First-principles data

orthorhombic Sc₂Pd₂Ga (Immm, No. 71)
functional: r2SCAN
closest Pd–Ga contact distance: 2.58 Å
closest Sc–Pd contact distance: 2.72 Å

orthorhombic HfZrAs₂Te₂ (Imm2, No. 44)
functional: r2SCAN
shortest As–As distance: 2.48 Å
closest Hf–As contact distance: 2.79 Å
closest Zr–As contact distance: 2.81 Å
closest Hf–Te contact distance: 2.94 Å
closest Zr–Te contact distance: 2.97 Å